Calculated properties

When In on Si's site near the interface of amorphous SiO2 on amorphous InGaZnO4 (5.8 Å into the amorphous SiO2 from interface 2, at a site bonded to 4 O) is calculated with r²SCAN (remark: one site in one model; a metastable level in HSE06; involves a charge at which the stack's own anions bond to each other; not converged with the cell's size; the same calculation in HSE06 missed its lab check), the Et − Ev (+1/0), a-InGaZnO4 is 1.02 eV.